DFT results

Q: What does r²SCAN+rVV10 give for Cs<sub>2</sub>PdCl<sub>4</sub> (P4/mmm)?
A: The mass per unit volume is 3.39 g/cc, the E<sub>compound</sub> − E<sub>competing</sub> phases is 8 meV/atom and the cohesion energy is 3.30 eV atom⁻¹.
When it is measured, the density is 3.39 g/cm³ (tetragonal).

Q: What does r2SCAN give for Ho<sub>2</sub>RuPt (P4/mmm)?
A: The mass per unit volume is 13.17 g/cc, the E<sub>compound</sub> − E<sub>competing</sub> phases is -12 meV/atom and the density of states at the Fermi level is 0.24 per eV per atom.